Simulation summary

[HSE06] Pt6Ni5P(001) surface in Immm, #71, 5.7 Å thin film: average DOS within approximately ±0.2 eV of the Fermi level = 0.340 states/eV per atom, spin polarization ratio near the Fermi energy = -23.54 %, largest atomic spin magnetic moment = 1.378 Bohr magnetons
[HSE06] BaMgPdAl(11-20) surface in R3m, #160, 6.7 Å thin film: average DOS within approximately ±0.2 eV of the Fermi level = 0.673 states/eV per atom
[r2SCAN] Nb4W3Mo2(10-10) surface in P-3m1, #164, 11.7 Å thin film (remark: doubtful): average DOS within approximately ±0.2 eV of the Fermi level = 0.767 states/eV per atom
[r2SCAN] Nb4W5Mo in P4/mmm, #123: average DOS within approximately ±0.2 eV of the Fermi level = 0.488 states/eV per atom
[optB88-vdW] NbV2Mo in P4/mmm, (110) surface, 6.5 Å film: average DOS within approximately ±0.2 eV of the Fermi level = 1.429 states/eV per atom
[PBEsol] NbNi4(100) surface in Imma, #74, 7.6 Å thin film: average DOS within approximately ±0.2 eV of the Fermi level = 1.014 states/eV per atom
[r2SCAN] YB6(110) surface in Pm-3m, #221, 5.8 Å thin film: average DOS within approximately ±0.2 eV of the Fermi level = 0.355 states/eV per atom
[PBEsol] SrPtAs(110) surface in I4_1md, #109, 13.6 Å thin film: average DOS within approximately ±0.2 eV of the Fermi level = 0.477 states/eV per atom
[r2SCAN] GaBi2(110) surface in I4/mmm, #139, 13.2 Å thin film: average DOS within approximately ±0.2 eV of the Fermi level = 0.379 states/eV per atom
[PBEsol] Ba2As, (100) film, t ≈ 10 Å, outermost Ba atoms replaced with La: average DOS within approximately ±0.2 eV of the Fermi level = 0.553 states/eV per atom
[HSE06] HfTa2Nb2(10-11) surface in R-3m, #166, 11.7 Å thin film: average DOS within approximately ±0.2 eV of the Fermi level = 1.152 states/eV per atom
[SCAN+rVV10] CsEuS2 in R-3m: average DOS within approximately ±0.2 eV of the Fermi level = 0.671 states/eV per atom, Fermi-surface average of v_F = 1.502 10⁵ m/s, spin polarization ratio near the Fermi energy = 99.99 %, largest atomic spin magnetic moment = 6.259 Bohr magnetons
[HSE06] Zr2B(11-20) surface in R3m, #160, 4.8 Å thin film (remark: doubtful: the cells may differ in a second way, such as a distortion that only some of them made, so their differences needn't come from the stated change): average DOS within approximately ±0.2 eV of the Fermi level = 0.730 states/eV per atom
[HSE06] La2Ni in C2/m, #12: average DOS within approximately ±0.2 eV of the Fermi level = 0.924 states/eV per atom
[r2SCAN] La4AuBr5 in C2/m, #12: average DOS within approximately ±0.2 eV of the Fermi level = 0.498 states/eV per atom
[r2SCAN] Mn3Fe(0001) surface in P6_3/mmc, #194, 11.7 Å thin film: average DOS within approximately ±0.2 eV of the Fermi level = 0.957 states/eV per atom
[HSE06] Ru5Ir(10-10) surface in P-62m, #189, 16.2 Å thin film: average DOS within approximately ±0.2 eV of the Fermi level = 0.882 states/eV per atom
[HSE06] TiTa6W5(001) surface in Immm, #71, 13.6 Å thin film: average DOS within approximately ±0.2 eV of the Fermi level = 0.713 states/eV per atom
[r2SCAN] MnIr2Al4(0001) surface in R-3m, #166, 13.4 Å thin film: average DOS within approximately ±0.2 eV of the Fermi level = 0.383 states/eV per atom, spin polarization ratio near the Fermi energy = -46.24 %, largest atomic spin magnetic moment = 3.547 Bohr magnetons
[optPBE-vdW] SrAuAs in P-6m2, #187: average DOS within approximately ±0.2 eV of the Fermi level = 0.133 states/eV per atom
[TASK] SrIr2Si2(100) surface in I4/mmm, #139, 12.3 Å thin film: average DOS within approximately ±0.2 eV of the Fermi level = 0.417 states/eV per atom
[r2SCAN+SOC] BaPt2GeBi in P2_1/m, #11: average DOS within approximately ±0.2 eV of the Fermi level = 0.326 states/eV per atom
[r2SCAN+rVV10] YScSb2(001) surface in Pmmn, #59, 8.4 Å thin film: average DOS within approximately ±0.2 eV of the Fermi level = 0.118 states/eV per atom
[rev-vdW-DF2] HfTiNbSn, (110) film, t ≈ 12 Å, outermost Sn atoms replaced with In: average DOS within approximately ±0.2 eV of the Fermi level = 1.054 states/eV per atom
[PBEsol] Mg6MnGa2(10-10) surface in P-62m, #189, 20.8 Å thin film (remark: not the ground state): average DOS within approximately ±0.2 eV of the Fermi level = 0.630 states/eV per atom, spin polarization ratio near the Fermi energy = -40.41 %, largest atomic spin magnetic moment = 3.403 Bohr magnetons
[mBEEF] HfZrCS(11-20) surface in R3m, #160, 10.1 Å thin film: average DOS within approximately ±0.2 eV of the Fermi level = 0.385 states/eV per atom
[PBEsol] Ti2Rh6B(111) surface in Fm-3m, #225, 4.5 Å thin film: average DOS within approximately ±0.2 eV of the Fermi level = 1.343 states/eV per atom
[WC] MgRu2Ge2 in I4/mmm, (100) surface, 8.4 Å film: average DOS within approximately ±0.2 eV of the Fermi level = 0.564 states/eV per atom
[r2SCAN] WCrB(100) surface in Pnma, #62, 8.8 Å thin film: average DOS within approximately ±0.2 eV of the Fermi level = 0.647 states/eV per atom
[r2SCAN+SOC] Sc2MoSi2 in P4/mbm: average DOS within approximately ±0.2 eV of the Fermi level = 0.527 states/eV per atom
[r2SCAN] Ta6Zn7(10-11) surface in R-3m, #166, 12.8 Å thin film: average DOS within approximately ±0.2 eV of the Fermi level = 0.659 states/eV per atom
[r2SCAN] TiV2, (10-10) film, t ≈ 13 Å, outermost V atoms replaced with Nb: average DOS within approximately ±0.2 eV of the Fermi level = 1.639 states/eV per atom